DFT results

1. H_O (one H on an O site) in amorphous In-Ga-Zn oxide with In:Ga:Zn = 5:1:3, mean over the 3 sites having 3 In and 1 Zn as neighbours: hybrid DFT (HSE06) (remark: a learned potential made the glass; not checked against measurements) reaction energy per H of filling the vacancy from H2 gas (negative if favourable) (charge +2 when empty and +1 when filled, Fermi level at the conduction band minimum) -0.22 eV
2. Sc-substituted m-phase Hf0.5Zr0.5O2 (P21/c) with a Sc cation fraction of 6.25% and a compensating O-vacancy fraction of 1.56%, epitaxially strained to the (111) plane of the polar phase at +2% biaxial strain, in its own lowest-energy orientation, single Hf15Zr15Sc2O63 SQS: DFT (r2SCAN) (remark: not checked against measurements) mean static permittivity (at fixed strain) 19.8, static permittivity normal to the film (at fixed strain, with its long axis at about 55° to the film's normal, its twofold axis at about 55° to the film's normal and the normal within its obtuse angle) 20.2, mean optical permittivity 4.80, lowest principal static permittivity (at fixed strain) 16.7, middle principal static permittivity (at fixed strain) 20.7, highest principal static permittivity (at fixed strain) 21.9